Computed values

r2SCAN+rVV10 gives the reaction MoO2Cl2 → MoO2Cl* + Cl* at a full inhibitor layer of butylphosphonic acid (bound by BuPO3H2 → PC4H10O3* + ½ H2; 5.6 per nm²), less one molecule per cell, on bare TiN(100) surface (1.78 nm² supercell) a reacting Mo-Cl distance at the transition state of 3.36 Å and a reacting Cl-Ti distance at the transition state of 2.48 Å.
r2SCAN+rVV10 gives the reaction MoO2Cl2 → MoO2Cl* + Cl* at a full inhibitor layer of 1,2,4-triazole (bound by triazole → C2H3N3*; 2.6 per nm²) on bare Mo(110) (1.54 nm² cell) a reacting Mo-Cl distance at the transition state (shorter of two) of 2.59 Å and a reacting Mo-Cl distance at the transition state (longer of two) of 3.42 Å.